DFT results

compound, symmetry, system, method, remark, result
Si(100)(2×1) with two Cl atoms per dimer (one on each Si), -, "etch step (*Si)2(*SiCl)Si• + CH3F(g) → (*Si)2(*SiCl)SiF + CH3(g) (the dangling bond taking F from CH3F), in-plane cell area of 1.18 nm²", HSE06-D3(BJ)//r²SCAN+rVV10, "its electronic state is in doubt; its k-points omit Γ, so the gap may be too wide", "calculated gap between the highest occupied and lowest unoccupied levels of the thin slab at the TS, including surface states 0.22 eV"
bare TiN(100), -, "reaction HfCl4 → HfCl4* (between the inhibitors) at a full inhibitor layer of butanal (bound by butanal → C4H7O* + ½ H2; 5.6 per nm²), less one molecule per cell,, 1.78 nm² cell, gas at 10 Pa", transition-state theory on rev-vdW-DF2//r²SCAN+rVV10, "not checked against measurements; from a constrained structure, not a true saddle; the top may be a constrained point on the way into the layer; with estimated vibrations", log10 of the forward rate constant from the adsorbed state (s⁻¹) at 250 °C 9.8
Ta(CH3)3Cl2* + H* → Ta(CH3)2Cl2* + CH4* on Al-terminated Al3Ta(110), -, -, rev-vdW-DF2, -, "Ta-C separation at the saddle point for the dissociating bond 2.45 Å; d(C–H) at the transition state for the incipient bond 1.43 Å; magnitude of the imaginary vibrational wavenumber at the saddle point, slab kept rigid 792 cm^-1; net QTAIM charge on the adsorbate in the transition state -1.25 e; ZPE correction to the forward barrier 0.11 eV"
the gas-phase ion-pair formation e⁻ + Zn(OEt)2 → Zn(OEt)⁻ + OEt⁺ (rearranged) + e⁻, -, -, B2GP-PLYP-D3(BJ)//ωB97X-D3(BJ), not checked against measurements, thermodynamic threshold energy at 0 K 8.21 eV
amorphous gallium zinc oxide (Ga:Zn = 5:1) with self-trapped holes forming a peroxide defect of charge +2, -, "on atoms at most a few Å from an O site at the VB maximum, starting bond distances to Ga/Ga/Zn = 1.88/1.91/1.92 Å, E_C − E_F = 0, ref. perfect film", DD-PBE0, "a learned potential made the glass; not checked against measurements, and a related check on crystals missed; one site in one model", formation energy at charge +2 6.33 eV
TiN(001)/m-HfO2(010)/TiN(001) stack with 7.5 extra O atoms per nm², -, model's 4 O atoms bonded to one Hf and one Ti in the monoclinic HfO2(010) in a stack, PBEsol on r²SCAN geometries, atoms' shifts narrowly missed their lab check; one small model of the interface; the shift's zero is unsure by a few tenths of an eV, average initial-state O 1s XPS shift from the mean binding energy in the monoclinic HfO2(010) region 3–5.5 Å away from the metal -0.34 eV; minimum O 1s initial-state CLS relative to the average binding energy 3 to 5.5 Å from the metal in m-HfO2(010) -0.42 eV; upper end of the range of initial-state oxygen 1s XPS shifts from the mean peak position in monoclinic HfO2(010) at a distance of 3 to 5.5 Å from the metal -0.27 eV
β-Si3N4(0001) with 6.0 NH2 and 6.0 NH per nm², -, "reaction N-H* + Ta(NtBu)(NEt2)3 → N-Ta(NtBu)(NEt2)2* + HNEt2 (first ligand exchange), 1.50 nm² cell", RPBE//r²SCAN+rVV10, r2SCAN+rVV10 missed its lab check on barriers, ΔE‡ (from the adsorbed state) 2.58 eV; TS energy vs. separated reactants 3.39 eV; barrier for the back reaction of the adsorbed products 0.38 eV
α-Al2O3, R-3c, "substitutional Rh on the Al site, net magnetization 2 μB (q = -2), 1 μB (q = -3)", r²SCAN, one charge is never the lowest (negative U); one vibration describes it poorly; from an extrapolated curve; such values missed their lab check, Huang–Rhys S of the final charge state -3 after a vertical transition at the geometry of charge state -2 47
"strontium-doped Hf0.5Zr0.5O2 in the polar Pca2_1 phase, Sr on 6.25% of cation sites with compensating V_O on 3.12% of O sites", -, "(001) film, 0% biaxial strain, one Hf15Zr15Sr2O62 SQS", r²SCAN+rVV10, -, effective number of nearest neighbors of Sr 6.2; mean bond length of strontium atoms 2.453 Å; effective number of nearest neighbors of Hf 6.6; mean bond length of hafnium atoms 2.126 Å; effective number of nearest neighbors of Zr 6.4; mean bond length of zirconium atoms 2.138 Å
single Mo atom adsorbed on a pseudomorphic Ir bilayer on Rh(111), -, -, r²SCAN+rVV10, this method missed its lab check on metal adatoms; the program warned about an electronic state; the slab's magnetism may be an artefact; the added element's arrangement is assumed, E_b of the adatom relative to the free atom (negative = bound) -4.868 eV
scission of the germanium–oxygen bond in Ge(OH)3-OSi(OH)3 (a molecular model for the oxide of SiGe) by HF in water, -, "3 additional explicit water molecules, 1 M etchant, associative mechanism", LC-ωPBE-D3(BJ)/SMD//B3LYP-D4, this method missed its lab check, activation free energy at 25 °C (largest rise from the reactants or any earlier minimum) 33.2 kJ/mol; base-10 logarithm of the per-bond Eyring rate in s⁻¹ at 25 °C and an etchant concentration of 1 mol L⁻¹ 7.0
gas-phase dissociation SnMe(OMe)3⁺ → Sn(OMe)3 + CH3⁺, -, -, ωB97M-V//ωB97X-D3(BJ), not checked against measurements, fragmentation energy at 0 K 3.67 eV